First-principles data

We ran r2SCAN+rVV10 on the reaction [C8H17O3P]H* + Hf(NMe2)4 → [C8H17O3P]Hf(NMe2)3* + HNMe2 (Hf(NMe2)4 = tetrakis(dimethylamido)hafnium) at a full inhibitor layer of octylphosphonic acid (bound by OctPO3H2 + OH* → PC8H18O3* + H2O; 4.1 per nm²) on a-SiO2 slab with 4.1 surface OH per nm² (A = 1.45 nm² per cell) (remark: one patch of a glass that a learned potential made; the slab has a lower form) and found that its Bader charge of the reacting O atom at the transition state is -1.55 e, its Bader charge of the reacting H atom at the transition state is 0.49 e, its Bader charge of the reacting Hf atom at the transition state is 2.39 e and its Bader charge of the reacting N atom at the transition state is -1.21 e.